Calculated properties

- aqueous [Zn(C6H5N3)(H2O)5]²⁺, octahedral, singlet, ligand bound by 1 ring N, protonated at ring N; ligand, in any protonation state: benzotriazole: B3LYP-D4/C-PCM with 12 explicit outer waters avg. d(Zn–N_ring) 2.130 angstrom, average zinc–water bond length 2.154 angstrom, number of H-bonds donated by the solute to the outer waters 9, total number of HBs accepted from the outer solvating waters 4